First-principles data

* 3C-silicon carbide, point defect Rh_{Si}, 3C polytype, charge 0, spin 1/2, about C3v symmetry, nucleus: Rh with 4 C at 1.99 to 2.03 Å, part of the defect and with the most spin: r2SCAN on HSE06 geometries (remark: transition-metal guests' couplings missed their lab check; the orbital term is left out, and may be large) isotropic ¹⁰³Rh hyperfine coupling a 15.8 MHz, axial ¹⁰³Rh hyperfine coupling b (A∥ = a + 2b) -16.1 MHz
* α-alumina, point defect Rh_{Al}, charge +1, spin 1/2, about C1 symmetry, nucleus: Rh with 6 O at 1.94 to 1.98 Å, part of the defect and with the most spin: DFT-HSE06 (remark: transition-metal guests' couplings missed their lab check; the orbital term is left out, and may be large) isotropic ¹⁰³Rh hyperfine coupling a 41.8 MHz, axial ¹⁰³Rh hyperfine coupling b (A∥ = a + 2b) -23.7 MHz